Calculated properties

1. bare, unpassivated (100) TiN, surface Ti atom (bonded to 5 N, and to O of the adsorbate; 0.1 Å above the adsorbate-free surface's top heavy atom; one of 2 alike) beside intact adsorbed O2, adsorbate coverage of 0.86 per nm²: RPBE ΔSCF on r²SCAN+rVV10 geometries (remark: its lab check passed, but had no case like this) XPS chemical shift of Ti 2p3/2 from the substrate component 0.47 eV